First-principles data

r2SCAN run on amorphous InGaZnO4, O atom (bonded to 2 Ga and 1 Zn; 3.50 Å from the defect) at an O vacancy holding one H (charge +1; as H on metal; the missing O was bonded to 2 In, 1 Ga and 1 Zn; nearest metals Ga at 1.7 Å, In at 2.4 Å, Zn at 2.6 Å, In at 2.8 Å and Zn at 3.2 Å) (remark: such values missed their lab check; a learned potential made the glass) finished: quadrupole coupling C_Q of ¹⁷O = 5.23 MHz, field-gradient asymmetry η = 0.56
HSE06 on r2SCAN geometries run on amorphous In-Ga-Zn oxide (In:Ga:Zn = 5:1:3), O atom (neighbours Ga at 1.85 Å (which has 4 O), Zn at 1.97 Å (4 O), In at 2.11 Å (5 O), Zn at 2.46 Å (3 O); 3.19 Å from the defect) at an O vacancy (charge 0; the missing O was bonded to 2 In and 2 Zn; nearest metals Zn at 1.7 Å, Zn at 1.8 Å, In at 2.4 Å, In at 2.7 Å and Zn at 2.7 Å) (remark: such values missed their lab check; a learned potential made the glass) finished: quadrupole coupling C_Q of ¹⁷O = 4.60 MHz, field-gradient asymmetry η = 0.23
r2SCAN run on amorphous In-Ga-Zn oxide (In:Ga:Zn = 5:1:6), O atom (bonded to 1 In, 1 Ga and 1 Zn; 3.23 Å from the defect) at interstitial H (charge -1; as H on metal; nearest metals Ga at 1.6 Å, Ga at 2.4 Å, Zn at 2.4 Å, Zn at 2.9 Å and In at 3.2 Å) (remark: such values missed their lab check; a learned potential made the glass; usually not the lowest form at this charge) finished: quadrupole coupling C_Q of ¹⁷O = 5.00 MHz, field-gradient asymmetry η = 0.14
LAK on r2SCAN geometries run on a-In–Ga–Zn–O with cation ratio In:Ga:Zn = 2:2:1, O atom (bonded to 2 In and 1 Ga at 1.86 to 2.15 Å), pristine, quenched model 1 (remark: such values missed their lab check; a learned potential made the glass) finished: quadrupole coupling C_Q of ¹⁷O = 2.47 MHz